| crystal | symmetry | system | theory | result |
|---|---|---|---|---|
| Ag8Cu4Ca | I4/mmm | - | r²SCAN | field gradient Vzz (Ca) -0.26 ×10²¹ V/m²; field gradient's asymmetry (Ca) 0.00; quadrupole coupling size (Ca) 0.260 MHz; highest NQR line (Ca) 0.056 MHz; field gradient Vzz (Cu) -2.73 ×10²¹ V/m²; field gradient's asymmetry (Cu) 0.92 |
| Gd2CI2 | P-3m1 | 155Gd Mössbauer spectrum | r2SCAN+rVV10 | isomer shift against a source in SmPd3 (Gd) 0.44 mm/s; quadrupole coupling (Gd) 0.74 mm/s; field gradient Vzz (Gd) 1.67 ×10²¹ V/m²; field gradient's asymmetry (Gd) 0.21 |
| IrSc2 | Fd-3m | - | r²SCAN | volume 19.2 Å³/atom |
| CuPt4Ba2As3 | P-4m2 | - | r²SCAN | electrons per atom (filled shells, As 4s) 1.7; band centre from the Fermi level (filled shells, As 4s) -11.61 eV; electrons per atom (filled shells, As 4p) 3.8; band centre from the Fermi level (filled shells, As 4p) -4.08 eV |
| bowieite (Rh2S3) | - | - | r2SCAN shifted to the HSE06 gap | refractive index at 589 nm (along a) 5.12; refractive index at 589 nm (along b) 5.71; refractive index at 589 nm (along c) 5.84 |
| Pt7Pd2Ca3 | R-3m | - | r²SCAN | formation energy -0.82 eV/atom |
| Au4AgCa2Si3 | P-4m2 | - | r²SCAN | absorption of a small sphere in water (400 to 700 nm) 22 μm²/μm³; absorption of a small sphere in water (700 to 1350 nm) 7.4 μm²/μm³ |
| Cs2SCl6 | Fm-3m | - | HSE | computed band gap 2.93 eV |
| MnWY2Si2C | Cm | - | r²SCAN | largest spin moment within a sphere 2.16 μB |
| C17H11AuClN5Pt | Cmc2_1 | - | r2SCAN+rVV10 | nearest neighbours (C–H) 1.08 Å; nearest neighbours (C–N) 1.17 Å; nearest neighbours (Pt–N) 1.93 Å; nearest neighbours (Au–N) 1.95 Å; nearest neighbours (Pt–Cl) 2.31 Å |
| Fe5VSi2 | R-3m | - | r²SCAN | mean Bader charge (V) 1.04 e; mean Bader charge (Fe) -0.18 e; mean Bader charge (Si) -0.07 e |
| Al2Cu4TiSc | P4/mmm | - | r²SCAN | formation energy -0.40 eV/atom |
| C11H19N3O6 | P-1 | - | r2SCAN+rVV10 | nearest neighbours (H–O) 0.98 Å; nearest neighbours (H–N) 1.05 Å; nearest neighbours (C–H) 1.08 Å; nearest neighbours (C–O) 1.25 Å; nearest neighbours (C–N) 1.33 Å; nearest neighbours (C–C) 1.39 Å |
| PN2H | P2/c | - | r2SCAN shifted to the HSE06 gap | refractive index at long wavelengths 1.88; electronic permittivity 3.53; refractive index at 589 nm 1.90; birefringence at long wavelengths 0.055; birefringence at 589 nm 0.057; Abbe number 52 |
| Ir3Fe | Pm-3m | - | r²SCAN | interband ε2 (0.5 eV) 174; interband ε2 (0.75 eV) 105; interband ε2 (1 eV) 69; interband ε2 (1.25 eV) 64; interband ε2 (1.5 eV) 69; interband ε2 (2 eV) 45 |
| Tc2CuO8 | P-1 | - | HSE | computed band gap 3.74 eV |